Relaxed structures from a DFT study of these cases:
- an O vacancy with added F near the interface of amorphous SiO2 on β-Ga2O3(-201)
- an O vacancy near the interface of amorphous SiO2 on β-Ga2O3(-201)

They can include metastable forms and reference structures, such as a clean host or a free molecule. Learned potentials proposed many of the starting structures, and made any amorphous part.

A periodic cell (FGa60O156Si33, charge +2, net moment 1 μB), relaxed in r2SCAN:
250
Lattice="10.5862 0 0 0.3246 10.5813 0 0 0 27.0751" pbc="T T T"
Ga 8.025 0.573 0.349
Ga 4.131 6.814 0.272
Ga 10.292 2.879 0.584
Ga 1.787 4.75 0.651
O 9.806 1.101 0.835
O 3.538 5.152 0.849
O 5.854 7.152 0.894
O 8.08 9.375 0.883
O 9.002 6.531 1.034
O 1.44 3.029 1.129
O 2.093 0.321 1.223
O 10.804 8.865 1.248
Ga 6.409 8.819 1.29
O 6.986 1.588 1.445
O 6.321 4.444 1.441
O 3.092 7.976 1.394
O 4.139 2.358 1.472
O 5.174 10.088 1.544
O 9.108 3.835 1.561
O 0.873 5.952 1.681
Ga 0.194 0.07 2.234
Ga 4.579 4.07 2.188
Ga 9.075 8.423 2.226
Ga 5.339 1.198 2.337
Ga 7.476 3.216 2.274
Ga 6.618 6.08 2.294
Ga 2.493 2.082 2.39
Ga 1.51 7.531 2.392
Ga 3.557 9.589 2.405
Ga 9.73 5.439 2.498
O 7.226 7.993 2.979
O 9.572 10.024 3.235
O 0.82 1.498 3.32
O 1.753 9.292 3.312
O 3.012 3.652 3.417
O 7.987 5.307 3.42
O 5.124 5.643 3.377
O 10.072 7.267 3.395
O 3.513 0.728 3.463
O 5.805 2.85 3.451
O 6.368 0.106 3.705
O 8.549 2.281 3.663
O 0.143 4.383 3.743
O 4.555 8.539 3.74
O 2.334 6.53 3.788
Ga 8.079 0.583 4.078
Ga 10.256 2.675 4.159
Ga 1.864 4.807 4.207
Ga 4.072 6.836 4.208
Ga 6.235 9.023 4.259
Ga 5.605 3.08 5.24
Ga 7.792 5.207 5.246
Ga 9.959 7.295 5.245
Ga 1.588 9.39 5.179
Ga 3.416 0.938 5.286
O 5.083 1.415 5.921
O 7.296 3.55 5.856
O 9.459 5.649 5.899
O 1.039 7.765 5.853
O 3.24 9.839 5.88
O 0.113 0.033 5.954
O 7.977 0.667 6.001
O 6.577 6.39 5.994
O 8.741 8.485 5.982
O 2.27 2.13 6.094
O 10.107 2.822 6.054
O 4.444 4.229 6.08
O 1.679 4.909 6.092
O 3.864 6.97 6.073
O 6.055 9.217 6.152
Ga 6.318 0.42 6.909
Ga 0.681 1.573 7.04
Ga 4.211 8.645 6.986
Ga 9.526 10.004 6.958
Ga 8.369 2.507 7.056
Ga 2.894 3.675 7.1
Ga 10.522 4.556 7.098
Ga 5.061 5.735 7.1
Ga 2.059 6.634 7.08
Ga 7.231 7.838 7.055
O 9.509 1.207 8.049
F 7.794 9.624 8.045
O 6.863 1.907 8.103
O 3.277 5.403 8.113
O 5.463 7.576 8.063
O 2.697 8.16 8.095
O 1.118 3.306 8.167
O 8.991 3.955 8.193
O 0.534 6.07 8.153
O 10.444 8.918 8.218
O 1.587 0.496 8.334
O 6.099 4.686 8.329
O 8.249 6.796 8.285
O 3.917 2.604 8.382
O 4.371 10.245 8.361
O 5.262 0.153 8.569
Ga 9.93 7.275 8.848
Ga 7.776 5.128 8.914
Ga 1.532 9.348 8.859
Ga 5.629 2.999 8.975
Ga 3.021 1.232 9.15
Ga 9.34 1.345 9.905
Ga 5.253 7.689 9.93
Ga 0.889 3.474 10.045
Ga 3.093 5.527 9.973
O 7.003 8.03 10.328
O 9.225 10.214 10.315
O 4.795 5.986 10.435
O 0.406 1.792 10.585
O 2.593 3.877 10.616
O 9.792 7.341 10.71
O 4.236 8.95 10.732
O 1.349 9.416 10.693
Ga 7.534 9.72 10.728
O 5.606 3.23 10.834
O 7.637 5.18 10.792
O 2.002 6.785 10.763
O 3.094 1.211 10.93
O 10.312 4.617 10.933
O 5.982 0.38 11.069
O 8.315 2.26 11.29
Ga 7.932 6.986 11.617
Ga 10.252 9.164 11.607
Ga 0.48 6.197 11.721
Ga 2.717 8.386 11.724
Ga 5.679 4.946 11.778
Ga 1.452 0.736 12.009
Ga 8.752 4.112 11.981
Ga 6.377 1.945 12.135
Ga 3.468 2.86 12.12
Ga 4.649 10.5 12.122
O 8.43 8.838 12.297
O 6.332 6.488 12.62
O 10.344 0.161 12.652
O 2.913 10.005 12.733
O 4.161 4.477 12.844
O 4.696 1.659 12.905
O 0.603 7.883 12.85
Ga 9.109 1.419 12.988
O 1.867 2.334 13.018
O 1.404 5.167 13.022
O 8.954 5.997 12.952
O 3.627 7.302 12.993
O 6.951 3.664 13.185
O 5.687 9.399 13.307
O 7.471 0.764 13.443
O 9.656 3.127 13.37
Ga 3.059 5.733 13.671
Ga 5.348 7.636 13.719
Ga 7.46 9.549 13.742
Ga 0.795 3.589 13.814
Si 8.44 6.558 14.466
Si 0.559 7.899 14.497
O 7.442 7.852 14.531
Si 6.965 3.858 14.861
O 0.864 9.399 14.949
O 1.688 6.87 15.043
O 9.802 7.201 15.091
O 7.786 5.244 15.162
O 4.832 7.204 15.393
O 7.647 2.553 15.539
O 5.471 3.974 15.494
O 0.683 4.257 15.499
O 9.246 0.39 15.603
O 3.123 5.156 15.661
Si 1.499 5.534 16
Si 0.474 10.446 16.121
O 1.12 1.156 16.306
Si 8.094 1.26 16.403
O 3.199 2.789 16.401
Si 4.157 4.08 16.421
Si 4.845 8.017 16.758
O 3.897 9.358 16.821
O 6.846 0.326 16.852
O 6.377 8.467 17.116
Si 2.105 2.006 17.309
O 0.975 6.023 17.408
O 0.496 9.534 17.439
O 8.903 1.703 17.713
O 4.46 4.554 17.937
O 4.231 7.121 17.975
Si 6.748 9.776 17.989
O 3.028 1.052 18.197
O 8.111 4.141 18.156
O 1.294 2.964 18.336
Si 3.805 10.103 18.278
O 9.129 6.438 18.688
Si 4.859 5.895 18.809
O 6.46 6.11 18.769
Si 10.748 6.3 18.794
O 5.36 10.113 18.808
Si 8.444 2.729 18.863
Si 0.985 9.22 18.959
O 8.002 9.528 18.989
Si 7.892 5.462 19.079
O 2.579 9.442 19.131
O 0.722 7.684 19.355
O 7.062 2.205 19.534
Si 0.612 3.452 19.741
O 0.524 5.065 19.747
O 10.546 10.136 19.83
O 9.707 2.829 19.859
O 4.296 5.896 20.321
Si 8.998 9.808 20.254
O 7.88 4.97 20.616
Si 6.922 1.564 21.03
O 8.076 0.452 21.094
O 1.405 3.06 21.067
O 5.463 0.905 21.238
O 9.106 8.562 21.286
O 3.302 10.307 21.717
Si 4.385 5.599 21.933
Si 7.29 4.354 22.002
O 7.314 2.736 22.065
Si 4.136 0.829 22.157
O 3.541 2.31 22.218
O 5.729 4.733 22.16
O 3.022 4.814 22.344
Si 2.335 3.352 22.353
O 0.891 8.8 22.526
Si 9.831 8.664 22.741
Si 2.165 9.791 22.815
O 4.517 6.895 22.906
O 8.272 4.926 23.141
O 1.182 0.59 23.317
O 9.289 10.017 23.477
O 9.324 7.358 23.56
O 4.597 0.489 23.67
O 1.461 3.114 23.729
O 3.073 9.204 24.017
Si 8.273 6.226 24.098
O 6.737 6.643 24.24
Si 0.919 1.737 24.394
Si 5.224 7.174 24.368
Si 4.419 9.896 24.637
O 5.522 8.746 24.701
O 9.925 1.618 24.758
Si 9.007 0.247 24.868
O 7.683 0.706 25.647
O 8.726 5.794 25.579
O 4.285 6.629 25.56
O 1.657 1.436 25.831
O 9.951 9.703 25.896
O 4.099 10.499 26.115
O 0.262 7.215 26.286
O 1.838 9.363 26.332
Si 2.274 0.173 26.651
O 0.145 4.62 26.685
Si 9.804 6.032 26.722
Si 0.399 8.77 26.658

A periodic cell (FGa60O156Si33, charge +2, net moment 1 μB), relaxed in r2SCAN:
250
Lattice="10.5862 0 0 0.3246 10.5813 0 0 0 27.0751" pbc="T T T"
Ga 8.038 0.555 0.339
Ga 4.144 6.772 0.278
Ga 10.316 2.857 0.57
Ga 1.809 4.73 0.657
O 9.816 1.083 0.822
O 3.558 5.12 0.885
O 5.866 7.124 0.881
O 8.099 9.355 0.866
O 9.034 6.524 1.028
O 1.456 3.015 1.143
O 2.103 0.32 1.197
Ga 6.423 8.796 1.24
O 10.821 8.856 1.222
O 6.99 1.592 1.406
O 3.089 7.955 1.351
O 4.163 2.349 1.479
O 9.131 3.819 1.543
O 6.336 4.439 1.452
O 5.18 10.069 1.473
O 0.888 5.944 1.662
Ga 0.203 0.033 2.219
Ga 4.604 4.07 2.231
Ga 9.099 8.387 2.201
Ga 5.37 1.154 2.318
Ga 7.5 3.199 2.259
Ga 6.636 6.076 2.306
Ga 2.498 2.048 2.391
Ga 1.539 7.503 2.395
Ga 3.574 9.559 2.358
Ga 9.759 5.42 2.493
O 7.256 7.948 2.941
O 9.588 9.986 3.218
O 0.845 1.453 3.306
O 1.777 9.262 3.292
O 3.538 0.7 3.424
O 5.811 2.832 3.432
O 3.043 3.606 3.43
O 8.02 5.28 3.407
O 5.149 5.635 3.405
O 10.102 7.246 3.395
O 6.394 0.054 3.617
O 8.574 2.237 3.632
O 0.186 4.349 3.717
O 4.576 8.502 3.667
O 2.369 6.49 3.777
Ga 8.089 0.538 4.071
Ga 10.286 2.641 4.122
Ga 1.898 4.772 4.227
Ga 4.091 6.832 4.25
Ga 6.252 8.979 4.199
Ga 5.636 3.046 5.24
Ga 7.839 5.175 5.233
Ga 1.635 9.363 5.169
Ga 3.448 0.902 5.26
Ga 10.006 7.271 5.251
O 5.137 1.358 5.822
O 7.347 3.507 5.792
O 3.293 9.796 5.835
O 9.509 5.614 5.88
O 1.085 7.742 5.854
O 0.176 0 5.972
O 7.958 0.585 5.959
O 10.19 2.774 6.009
O 6.618 6.315 6.008
O 8.797 8.434 6.039
O 2.341 2.099 6.112
O 4.488 4.189 6.111
O 1.731 4.883 6.101
O 3.892 6.979 6.106
O 6.121 9.081 6.058
Ga 8.471 2.417 6.872
Ga 9.537 10.008 6.931
Ga 6.115 0.228 6.958
Ga 7.257 7.775 7.046
Ga 0.773 1.524 7.086
Ga 2.952 3.616 7.149
Ga 10.573 4.531 7.085
Ga 5.088 5.721 7.11
Ga 2.122 6.628 7.076
Ga 4.267 8.735 7.099
O 6.841 1.846 7.808
O 9.532 1.165 7.993
O 1.155 3.286 8.147
O 9.017 3.888 8.123
O 3.309 5.363 8.135
O 0.571 6.063 8.144
O 5.491 7.497 8.065
O 2.731 8.16 8.137
F 7.66 9.636 8.072
O 4.95 10.287 8.097
O 10.439 8.934 8.239
O 1.775 0.456 8.331
O 8.275 6.757 8.303
O 6.133 4.664 8.372
O 4.022 2.544 8.454
Ga 9.957 7.266 8.831
Ga 1.537 9.374 8.838
Ga 7.842 5.063 8.912
Ga 3.462 0.857 8.985
O 7.125 1.981 9.239
Ga 5.559 3.151 9.225
Ga 9.081 1.446 9.827
Ga 5.227 7.689 9.907
Ga 0.893 3.431 10.016
Ga 3.073 5.521 9.979
O 6.964 8.048 10.335
O 9.159 10.276 10.314
O 0.231 1.805 10.503
O 4.754 6.004 10.5
O 2.581 3.87 10.629
O 1.962 6.785 10.736
O 9.776 7.361 10.701
O 4.19 8.959 10.707
O 1.32 9.453 10.691
Ga 7.475 9.752 10.69
O 3.094 1.084 10.816
O 7.637 5.175 10.796
O 10.307 4.602 10.918
O 5.933 0.42 11.085
O 5.42 3.312 11.058
O 8.228 2.3 11.435
Ga 7.912 6.994 11.589
Ga 10.196 9.206 11.585
Ga 0.438 6.199 11.704
Ga 2.669 8.353 11.657
Ga 1.342 0.804 11.787
Ga 5.594 5.007 11.928
Ga 8.742 4.131 12.004
Ga 3.478 2.913 12.125
Ga 4.651 10.536 12.067
Ga 6.348 1.971 12.262
O 8.392 8.86 12.285
O 10.326 0.185 12.635
O 6.312 6.54 12.648
O 2.857 10.069 12.637
O 0.596 7.909 12.835
O 4.624 1.657 12.941
O 1.818 2.345 12.882
Ga 9.088 1.436 13.012
O 4.076 4.537 12.977
O 1.361 5.202 13.017
O 8.919 6.024 12.957
O 3.564 7.377 13.008
O 6.881 3.71 13.277
O 5.637 9.438 13.306
O 9.64 3.151 13.406
O 7.444 0.78 13.512
Ga 2.977 5.822 13.736
Ga 5.306 7.683 13.727
Ga 7.425 9.564 13.731
Ga 0.795 3.593 13.772
Si 8.411 6.598 14.47
Si 0.543 7.918 14.479
O 7.405 7.888 14.543
Si 6.953 3.903 14.937
O 0.89 9.409 14.945
O 1.651 6.856 15.04
O 9.775 7.256 15.077
O 7.786 5.291 15.203
O 4.777 7.227 15.388
O 0.708 4.227 15.48
O 9.258 0.414 15.602
O 7.643 2.587 15.59
O 5.475 4.035 15.599
O 3.099 5.199 15.765
Si 1.465 5.519 16.026
Si 0.482 10.457 16.117
O 1.136 1.158 16.304
Si 8.102 1.272 16.416
O 3.209 2.796 16.405
Si 4.136 4.107 16.485
Si 4.816 8.019 16.768
O 3.868 9.36 16.834
O 6.857 0.326 16.857
O 6.352 8.47 17.104
Si 2.11 2.017 17.309
O 0.874 6.025 17.397
O 0.49 9.544 17.435
O 8.92 1.704 17.726
O 4.414 4.546 18.019
O 4.222 7.118 17.989
Si 6.738 9.773 17.98
O 3.026 1.066 18.209
O 8.149 4.158 18.177
O 1.295 2.985 18.323
Si 3.792 10.114 18.289
Si 4.841 5.902 18.848
O 6.444 6.096 18.784
Si 10.719 6.31 18.819
O 9.103 6.465 18.755
O 5.353 10.113 18.802
Si 8.473 2.737 18.874
Si 0.969 9.232 18.96
O 7.987 9.504 18.977
Si 7.879 5.463 19.11
O 2.561 9.462 19.141
O 0.726 7.692 19.353
O 7.082 2.223 19.53
Si 0.635 3.46 19.744
O 0.529 5.073 19.76
O 10.515 10.139 19.826
O 9.734 2.827 19.878
Si 8.969 9.793 20.249
O 4.293 5.933 20.364
O 7.858 4.959 20.642
Si 6.896 1.571 21.014
O 1.472 3.054 21.042
O 8.011 0.42 21.09
O 5.402 0.981 21.172
O 9.097 8.543 21.274
O 3.27 10.341 21.705
Si 7.272 4.338 22.025
Si 4.379 5.603 21.969
O 7.3 2.72 22.071
Si 4.13 0.827 22.156
O 5.713 4.719 22.188
O 3.522 2.291 22.374
Si 2.325 3.352 22.382
O 3.016 4.813 22.371
O 0.882 8.807 22.514
Si 9.823 8.647 22.728
Si 2.154 9.799 22.81
O 4.524 6.893 22.945
O 8.256 4.905 23.165
O 1.173 0.584 23.349
O 9.338 7.333 23.545
O 9.26 9.993 23.459
O 4.703 0.365 23.596
O 1.379 3.132 23.713
O 3.083 9.194 23.986
Si 8.283 6.216 24.107
O 6.757 6.667 24.256
Si 0.859 1.752 24.389
Si 5.225 7.137 24.417
Si 4.421 9.881 24.628
O 9.864 1.611 24.722
Si 8.979 0.221 24.85
O 5.465 8.697 24.849
O 7.657 0.658 25.642
O 8.751 5.785 25.582
O 4.294 6.512 25.573
O 1.57 1.479 25.849
O 9.961 9.689 25.867
O 3.738 0.028 26.039
O 0.29 7.208 26.267
O 1.847 9.382 26.298
Si 2.247 0.21 26.621
Si 0.417 8.765 26.635
O 0.177 4.606 26.675
Si 9.84 6.022 26.717

A periodic cell (FGa60O156Si33, charge +2, net moment 1 μB), relaxed in r2SCAN:
250
Lattice="10.5862 0 0 0.3246 10.5813 0 0 0 27.0751" pbc="T T T"
Ga 4.11 6.799 0.265
Ga 8.021 0.582 0.356
Ga 10.293 2.868 0.59
Ga 1.779 4.745 0.659
O 9.805 1.09 0.841
O 3.527 5.145 0.862
O 5.838 7.14 0.862
O 8.08 9.379 0.878
O 8.989 6.513 1.038
O 1.437 3.026 1.141
O 2.094 0.326 1.211
Ga 6.4 8.809 1.211
O 10.782 8.871 1.247
O 6.322 4.447 1.444
O 3.062 7.978 1.358
O 6.994 1.601 1.455
O 4.151 2.364 1.47
O 5.182 10.087 1.511
O 9.117 3.808 1.59
O 0.86 5.953 1.679
Ga 4.581 4.074 2.195
Ga 9.062 8.426 2.232
Ga 0.176 0.057 2.25
Ga 5.346 1.194 2.328
Ga 7.475 3.224 2.303
Ga 6.612 6.083 2.289
Ga 2.505 2.075 2.384
Ga 1.503 7.53 2.387
Ga 3.548 9.592 2.363
Ga 9.727 5.43 2.505
O 7.228 7.957 2.929
O 0.832 1.479 3.32
O 1.73 9.295 3.297
O 9.547 10.025 3.269
O 3.527 0.724 3.44
O 3.019 3.644 3.422
O 7.981 5.266 3.423
O 5.111 5.661 3.374
O 10.056 7.262 3.396
O 5.819 2.861 3.46
O 6.366 0.095 3.694
O 8.548 2.267 3.725
O 0.152 4.372 3.745
O 4.537 8.53 3.664
O 2.322 6.528 3.782
Ga 8.053 0.577 4.151
Ga 10.279 2.657 4.151
Ga 1.872 4.802 4.208
Ga 4.054 6.855 4.213
Ga 6.223 8.988 4.164
Ga 5.61 3.083 5.248
Ga 9.97 7.303 5.248
Ga 1.569 9.412 5.171
Ga 3.424 0.93 5.267
Ga 7.82 5.173 5.25
O 3.231 9.831 5.825
O 5.099 1.421 5.896
O 7.298 3.529 5.908
O 9.484 5.644 5.888
O 1.043 7.782 5.853
O 0.1 0.052 5.992
O 10.165 2.797 6.048
O 6.605 6.358 5.965
O 8.771 8.499 5.998
O 6.084 9.079 6.022
O 7.854 0.686 6.126
O 2.302 2.14 6.079
O 4.463 4.248 6.085
O 1.703 4.92 6.093
O 3.854 7.021 6.075
Ga 6.052 0.17 6.898
Ga 8.476 2.486 6.961
Ga 5.058 5.802 7.05
Ga 7.247 7.798 7.029
Ga 9.495 10.021 6.985
Ga 0.773 1.558 7.089
Ga 2.912 3.671 7.102
Ga 10.561 4.575 7.1
Ga 2.088 6.662 7.064
Ga 4.203 8.748 7.081
O 5.474 7.538 8.037
O 4.852 10.281 8.036
O 9.486 1.215 8.08
O 1.138 3.312 8.148
O 9.016 3.96 8.142
O 3.298 5.406 8.126
O 0.566 6.095 8.146
O 2.699 8.169 8.126
F 7.662 9.52 8.056
O 10.447 8.961 8.237
O 1.762 0.49 8.331
O 6.113 4.822 8.332
O 8.292 6.797 8.273
O 3.966 2.614 8.375
O 6.966 2.37 8.466
O 6.356 1.195 8.594
Ga 9.961 7.299 8.843
Ga 7.836 5.134 8.907
Ga 1.549 9.398 8.855
Ga 3.467 0.91 8.983
Ga 5.343 3.435 9.197
Ga 9.347 1.347 9.946
Ga 5.261 7.683 9.89
Ga 0.979 3.435 10.028
Ga 3.073 5.596 9.976
O 7.002 8.015 10.338
O 9.21 10.214 10.31
O 4.797 5.977 10.47
O 0.427 1.779 10.557
O 2.658 3.912 10.605
O 9.798 7.342 10.706
O 4.234 8.947 10.678
O 1.343 9.45 10.692
Ga 7.522 9.708 10.726
O 3.206 1.166 10.797
O 7.673 5.171 10.781
O 1.982 6.829 10.759
O 10.365 4.589 10.907
O 5.513 3.308 10.991
O 6.002 0.399 11.076
O 8.309 2.266 11.307
Ga 7.945 6.975 11.605
Ga 10.252 9.172 11.614
Ga 0.474 6.197 11.713
Ga 2.733 8.407 11.703
Ga 1.485 0.724 11.882
Ga 8.793 4.106 11.949
Ga 5.628 4.992 11.93
Ga 3.518 2.868 12.086
Ga 4.648 10.526 12.068
Ga 6.397 1.934 12.209
O 8.434 8.839 12.295
O 10.368 0.174 12.63
O 6.353 6.514 12.659
O 2.924 10.026 12.694
O 4.696 1.654 12.921
O 1.885 2.334 12.91
O 4.123 4.491 12.949
O 8.96 5.999 12.949
O 0.601 7.887 12.851
Ga 9.14 1.415 13.025
O 1.403 5.182 13.008
O 3.629 7.317 12.976
O 6.935 3.668 13.223
O 5.695 9.419 13.28
O 9.676 3.135 13.361
O 7.492 0.768 13.468
Ga 3.028 5.781 13.714
Ga 5.332 7.676 13.719
Ga 7.465 9.548 13.738
Ga 0.836 3.575 13.763
Si 8.444 6.566 14.465
Si 0.564 7.891 14.494
O 7.456 7.869 14.547
Si 6.974 3.867 14.893
O 1.692 6.846 15.035
O 0.878 9.386 14.957
O 9.811 7.194 15.094
O 7.798 5.255 15.173
O 4.812 7.221 15.383
O 5.491 3.991 15.548
O 0.725 4.219 15.466
O 9.266 0.401 15.598
O 7.664 2.558 15.557
O 3.129 5.169 15.727
Si 1.496 5.506 16.008
Si 0.491 10.445 16.119
O 1.141 1.15 16.297
Si 8.11 1.257 16.409
O 3.221 2.778 16.405
Si 4.164 4.08 16.455
O 6.863 0.315 16.849
Si 4.833 8.012 16.762
O 3.884 9.352 16.833
O 6.367 8.461 17.112
Si 2.116 2.004 17.306
O 0.919 6.004 17.39
O 0.5 9.546 17.445
O 8.915 1.694 17.723
O 4.456 4.533 17.981
O 4.229 7.104 17.973
Si 6.748 9.768 17.983
O 3.025 1.051 18.21
O 8.13 4.142 18.165
O 1.297 2.968 18.321
Si 3.802 10.101 18.288
O 9.12 6.443 18.72
Si 4.855 5.889 18.826
O 6.457 6.101 18.78
Si 10.737 6.295 18.798
O 5.363 10.111 18.804
Si 8.46 2.726 18.869
Si 0.983 9.219 18.964
O 8 9.51 18.982
Si 7.888 5.455 19.094
O 2.577 9.442 19.144
O 0.731 7.677 19.342
O 7.072 2.209 19.532
Si 0.628 3.448 19.736
O 0.533 5.061 19.748
O 10.535 10.124 19.838
O 9.724 2.823 19.866
O 4.292 5.909 20.337
Si 8.984 9.795 20.254
O 7.872 4.955 20.628
Si 6.906 1.563 21.022
O 1.445 3.046 21.046
O 8.043 0.433 21.091
O 5.428 0.939 21.207
O 9.093 8.55 21.287
O 3.278 10.322 21.717
Si 4.377 5.598 21.945
Si 7.278 4.342 22.012
O 7.303 2.724 22.068
Si 4.129 0.823 22.162
O 5.718 4.724 22.169
O 3.529 2.297 22.31
Si 2.325 3.349 22.367
O 3.014 4.81 22.353
O 0.873 8.805 22.531
Si 9.813 8.658 22.743
Si 2.149 9.794 22.818
O 4.513 6.893 22.918
O 8.257 4.914 23.153
O 1.17 0.586 23.339
O 9.257 10.009 23.474
O 4.649 0.416 23.637
O 9.314 7.349 23.561
O 1.406 3.124 23.715
O 3.068 9.193 24.005
Si 8.264 6.218 24.105
O 6.73 6.644 24.249
Si 0.879 1.747 24.393
Si 5.208 7.148 24.391
Si 4.41 9.881 24.638
O 9.885 1.615 24.745
O 5.484 8.711 24.786
Si 8.976 0.239 24.865
O 8.722 5.788 25.583
O 4.26 6.566 25.556
O 7.657 0.698 25.656
O 1.607 1.466 25.841
O 9.928 9.695 25.887
O 4.066 10.544 26.083
O 0.252 7.215 26.294
O 1.812 9.383 26.32
Si 2.246 0.196 26.638
O 10.723 4.611 26.692
Si 9.799 6.025 26.729
Si 0.381 8.774 26.657
